Computed values

Formula  Case  Method  Remark  Log10 of the zero-point-corrected forward rate per second (at 125 °C)  Log10 of the zero-point-corrected forward rate per second (at 400 °C)  Log10 of the zero-point-corrected reverse rate per second (at 125 °C)  Log10 of the zero-point-corrected reverse rate per second (at 400 °C)
an N dangling bond (backed by two Si) near the interface of Si3N4 on Si(001)  0.1 Å into the amorphous Si3N4 from interface 1, total charge +1, reaction: N-H → bare N + H in a nearby bond  r2SCAN + transition-state theory with a kT/h prefactor  one path at one site in one model; a carrier stays in the bands, so the reacting atoms have another charge; not checked against measurements  -14.8  -3.3  4.7  8.3